Formula & Symmetry & Case & Functional & Result \\
\hline
Te2 W1 & - & ultrathin sheet, isotropic in-plane strain of +2% & DFT-PBEsol & lowest optical phonon at the zone centre (negative if imaginary) 121.3 cm⁻¹ \\
In2Ga2AlP5 & R3m & at 1 GPa & DFT-PBE & hole mass (harmonic mean over directions) 0.210 m_e \\
Ag1 Cd2 Fe1 Te4 & Cm & biaxially strained by +1% in the (001) plane & DFT-PBE & density of states within about 0.2 eV of the Fermi level 0.565 states/eV per atom; spin polarisation near the Fermi level -32.51 %; largest spin moment on one atom 3.245 μB; energy relative to the unstrained cell 0.772 meV/atom; mean in-plane stress, positive in tension 0.429 GPa \\
PbBiSbTe4 & I-4m2 & - & DFT (r2SCAN) & energy of formation -0.16 eV per atom \\